According to PBEsol, Te substituting for I (site 1 of 2) in BaSrTl2I6 (space group R3) (8.33% Te) (remark: doubtful: the moment doesn't fit the electron count, so bands are partly filled on this k-mesh) has a total spin moment per cell of 0.778 μ_B and a maximum local spin moment of 0.253 μ_B.
At the r2SCAN+rVV10 level, the neutral point defect Fe_Nb in FeNbF₆ (space group Fm-3m) (supercell size: 32 atoms) shows a total spin moment per cell of 19 μ_B and a maximum local spin moment of 4.049 μ_B.
According to r2SCAN+D3(BJ)-ATM, the point defect Ag_Ge in BGO (Bi₄Ge₃O₁₂) (space group I-43d) (1/6 substitution) has a total spin moment per cell of 1 μ_B and a maximum local spin moment of 0.085 μ_B.
According to LDA, the point defect Al_Pb (site 1 of 2) in MgPb₂SnTe₄ (space group P2/m) (1/8 substitution) (remark: doubtful) has a total spin moment per cell of 0.000 μ_B and a maximum local spin moment of 0.000 μ_B.
According to r2SCAN+D4, the point defect Si_P in Ba₃P₂O₈ (space group R-3m) (1/8 substitution) has a total spin moment per cell of 1 μ_B and a maximum local spin moment of 0.298 μ_B.
At the GAM level, N substituting for O (2-fold site) in K2H6CoP2O8 (space group C2/m) (1 in 16) (remark: doubtful: the moment doesn't fit the electron count, so bands are partly filled on this k-mesh) shows a total spin moment per cell of 6.519 μ_B and a maximum local spin moment of 2.727 μ_B.
According to r²SCAN, a neutral As vacancy (site 6 of 8) in InGa3Al4As8 (space group Pm) (64-atom cell) has a total spin moment per cell of 1 μ_B and a maximum local spin moment of 0.122 μ_B.
At the r²SCAN level, the neutral point defect Clᵢ in Tl₂MnCl₂Br₄ (space group I4/mmm) (supercell size: 36 atoms) (remark: doubtful) shows a total spin moment per cell of 13 μ_B.
According to optB88-vdW, the point defect S_Cl (site 3 of 3) in ordered ZnCl₁.₅Br₀.₅ (space group Pmm2) (1/12 substitution) has a total spin moment per cell of 1.001 μ_B and a maximum local spin moment of 0.503 μ_B.
At the MVS level, the neutral point defect Ge_U in UGeO₄ (space group I4₁/a) (supercell size: 24 atoms) shows a total spin moment per cell of 4 μ_B and a maximum local spin moment of 1.739 μ_B.
According to optB88-vdW, the point defect Na_Ca in cotunnite-type calcium fluoride (1/8 substitution) has a total spin moment per cell of 0.999 μ_B and a maximum local spin moment of 0.189 μ_B.
At the PBEsol level, NbGa5Se9 (space group P1) (far pair) shows a total spin moment per cell of 4 μ_B, a maximum local spin moment of 1.066 μ_B and an E(pair) − E(isolated defects) of -0.023 eV.
According to r2SCAN+rVV10, the point defect Ga_Hg (site 1 of 2) in Hg₃ZrSe₂Cl₆ (space group P2₁/c) (8.33% Ga doping) has a total spin moment per cell of 1 μ_B and a maximum local spin moment of 0.253 μ_B.
According to r2SCAN+rVV10, a neutral Ni-on-Se antisite (next to 4 Co) in Co5NiSe8 (space group I-4m2) (28-atom cell) (remark: doubtful: the cells may be in different spin or electronic states, so their differences needn't come from the stated change) has a total spin moment per cell of 2.97 μ_B.
At the AK13 level, the point defect As_Se (next to 3 Cr and 1 Mn) in Mn₂Cr₃AlSe₈ (space group R-3m) (1/16 substitution) shows a total spin moment per cell of 37 μ_B and a maximum local spin moment of 4.402 μ_B.
At the r²SCAN level, the point defect Re_Nb in indium niobate (InNbO₄) (space group P2/c) (1/4 substitution) shows a total spin moment per cell of 2 μ_B and a maximum local spin moment of 1.012 μ_B.
At the PBEsol level, the point defect Sc_Ta in Ba₂LaTaO₆ (space group C2/m) (1/4 substitution) shows a total spin moment per cell of 2 μ_B and a maximum local spin moment of 0.227 μ_B.
At the PBEsol+D3(BJ) level, the neutral point defect V_K (site 1 of 2) in K₂TlSbCl₆ (space group R3) (supercell size: 30 atoms) (remark: doubtful: the moment doesn't fit the electron count, so bands are partly filled on this k-mesh) shows a total spin moment per cell of 0.556 μ_B and a maximum local spin moment of 0.102 μ_B.
At the LDA level, the neutral point defect V_In (site 4 of 5) in ordered In₀.₆₂₅Al₀.₃₇₅Sb (space group Cm) (supercell size: 48 atoms) (remark: doubtful) shows a total spin moment per cell of 0.000 μ_B and a maximum local spin moment of 0.000 μ_B.
At the r²SCAN level, the point defect Ag_Zn in Mg₄Zn₃O₇ (space group R3) (1/6 substitution) shows a total spin moment per cell of 0.999 μ_B and a maximum local spin moment of 0.419 μ_B.
According to TM, the neutral point defect Te_Cl in SbTeCl (space group P3m1) (supercell size: 27 atoms) (remark: doubtful: the moment doesn't fit the electron count, so bands are partly filled on this k-mesh) has a total spin moment per cell of 0.764 μ_B and a maximum local spin moment of 0.168 μ_B.
According to r²SCAN, the neutral point defect V_H (10-fold site) in NaCaLuH₆ (space group P-6) (supercell size: 27 atoms) has a total spin moment per cell of 1 μ_B and a maximum local spin moment of 0.059 μ_B.
According to HSE06, the point defect P_O in cubic double perovskite strontium gallium tantalate (1/18 substitution) (remark: doubtful) has a total spin moment per cell of 1 μ_B and a maximum local spin moment of 0.451 μ_B.
At the PBEsol+SOC level, the point defect Y_Ca in tetragonal calcium tungsten oxide (25% Y doping) shows a total spin moment per cell of 0.965 μ_B, a maximum local spin moment of 0.278 μ_B and a largest absolute orbital contribution to an atom's magnetic moment of 0.005 μ_B.
At the r²SCAN level, the neutral point defect V_Ca (site 2 of 2) in ordered Sr₀.₂Ca₀.₈S (space group C2/m) (supercell size: 30 atoms) (remark: doubtful: the moment doesn't fit the electron count, so bands are partly filled on this k-mesh) shows a total spin moment per cell of 1.667 μ_B and a maximum local spin moment of 0.241 μ_B.
According to r²SCAN, the point defect Hg_Au in CsAuNH₃ (space group C2/c) (1/8 substitution) (remark: doubtful) has a total spin moment per cell of 0.334 μ_B and a maximum local spin moment of 0.021 μ_B.
According to HSE06, the neutral point defect Liᵢ in Ba₂MgF₆ (space group P-3m1) (supercell size: 27 atoms) (remark: doubtful) has a total spin moment per cell of 0.250 μ_B and a maximum local spin moment of 0.009 μ_B.
According to PBEsol, a neutral H interstitial in LiMnSb (space group P4/nmm) (24-atom cell) (remark: doubtful: this method may have relaxed the cell to another structure than the given one) has a total spin moment per cell of 0.111 μ_B.
According to r2SCAN+D3(BJ)-ATM, the neutral point defect V_I in Cu₂ZnI₄ (space group I-42m) (supercell size: 35 atoms) has a total spin moment per cell of 1 μ_B and a maximum local spin moment of 0.349 μ_B.
At the r²SCAN level, the neutral point defect V_Cr in HCrO₂ (space group Cc) (supercell size: 32 atoms) (remark: doubtful: the moment doesn't fit the electron count, so bands are partly filled on this k-mesh) shows a total spin moment per cell of 1.833 μ_B and a maximum local spin moment of 2.407 μ_B.
At the PBEsol level, Fe substituting for W in scheelite-type BaWO4 (space group I41/a) (1 in 4) shows a total spin moment per cell of 2 μ_B and a maximum local spin moment of 1.231 μ_B.
According to AM05, the point defect P_O (site 1 of 4) in CaGa₄O₇ (space group C2/c) (1/14 substitution) (remark: doubtful: the k-mesh, or the interpolation on it, may be too coarse) has a total spin moment per cell of 0.499 μ_B and a maximum local spin moment of 0.149 μ_B.